Calculated properties

TaMoN (tantalum molybdenum nitride) (space group P4/nmm), (100) face, 7.7 Å thin film | DFT (r2SCAN) | average DOS within approximately ±0.2 eV of the Fermi level: 0.612 states/eV per atom
CuGaS2 (space group P3m1) | DFT (LDA) | average DOS within approximately ±0.2 eV of the Fermi level: 0.086 states/eV per atom
intermetallic Li4Cu2AgAl (space group R-3m) | DFT (PBE) | average DOS within approximately ±0.2 eV of the Fermi level: 0.351 states/eV per atom
intermetallic LiAg2Ga (space group Fm-3m) | DFT (PBE) | average DOS within approximately ±0.2 eV of the Fermi level: 0.263 states/eV per atom | mean Fermi speed: 12.46 10⁵ m/s
intermetallic HgIn, (11-20) film, ca. 7 Å thick, outermost mercury exchanged for silver | DFT (PBE) (remark: doubtful) | average DOS within approximately ±0.2 eV of the Fermi level: 0.494 states/eV per atom
TiWSi4 (titanium tungsten silicide) (space group Amm2) | DFT (r2SCAN) | average DOS within approximately ±0.2 eV of the Fermi level: 0.488 states/eV per atom
CrB-type nickel monoboride(001), 10.4 Å thin film | DFT (PBEsol) | average DOS within approximately ±0.2 eV of the Fermi level: 0.284 states/eV per atom
GdS (gadolinium monosulfide) (space group Fm-3m), (110) face, 7.8 Å thin film | DFT (r2SCAN) (remark: not the ground state; doubtful) | average DOS within approximately ±0.2 eV of the Fermi level: 0.554 states/eV per atom | spin polarization near the Fermi level: 22.96 %